DFT results

Crystal	Symmetry	System	Functional	Remark	Result
bixbyite In₂O₃	Ia3̄, No. 206	Cuᵢ	r2SCAN with HSE06 band edges	-	number of unpaired electrons in the +3 charge state 2; number of unpaired electrons in the +2 charge state 1; number of unpaired electrons in the +1 charge state 0.00
tetragonal OsGa₃	P4₂/mnm, No. 136	Ge_Ga, 8j, frac. coords. 0.35 0.35 0.27	HSE	-	trap level Et − Ev (+/0) 1.14 eV; trap depth Ec − Et (+/0) 0.01 eV
monoclinic Cu₂Al₂TeSe₃	C2, No. 5	Mg_Al, in the growth limit that most favours this defect	r2SCAN with HSE06 band edges	-	E_f(q = 0, EF = E_VBM) 1.33 eV; E_f(q = -1, EF = E_VBM) 1.41 eV
NdGa3(BO3)4	R32	Co on Ga's site	r2SCAN with HSE06 band edges	-	emission FWHM at room temperature for electron capture in charge state +1 0.70 eV
cubic EuPt₂ (110) surface	Fd3̄m, No. 227	terminated by a half-occupied layer of Pt over EuPt	r²SCAN	-	mean in-plane tensile surface stress 0.8 N/m
tetragonal Pr₂O₂Te (001) surface	I4/mmm, No. 139	terminated by a half-occupied layer of Te over Pr, from the bulk band edges	HSE	4f levels left out	ionization energy 6.4 eV
orthorhombic ordered Ba₁.₅Ca₀.₅Sn	Ibam, No. 72	neutral V_Ca, calcium-rich environment	r²SCAN	-	ΔEf without atomic relaxation 2.48 eV; ΔM_tot 0.0 μ_B
monoclinic ScAgAu₃ (001) surface	Cm, No. 8	terminated by Ag over Au and, on the other side, terminated by Au over Au and Sc	r²SCAN	-	average surface formation energy 1.32 J m⁻²; average of the principal surface stresses (mean of both faces, tension positive) 1.6 N/m
orthorhombic ZnGaON	Pca2₁, No. 29	Mg_Ga, in equilibrium with the competing phases the host would decompose into	r2SCAN with HSE06 band edges	further charges may be stable	defect formation energy E^f for a mid-gap Fermi level 2.80 eV
hexagonal La₂O₃	P3̄m1, No. 164	Y_La-N_O complex	HSE	-	metastable trap level Et − Ev (+/0) 2.06 eV; metastable trap depth Ec − Et (+/0) 3.25 eV
monoclinic Sr₂GaSiP	P2₁/m, No. 11	C_P	DD-RSH-CAM	-	trap level Et − Ev (0/-) 0.29 eV; trap depth Ec − Et (0/-) 0.14 eV
cubic Sc₄Rh₇Ge₆	Im3̄m, No. 229	neutral V_Sc, scandium-rich environment	r²SCAN	-	ΔEf without atomic relaxation 4.19 eV; ΔM_tot 0.0 μ_B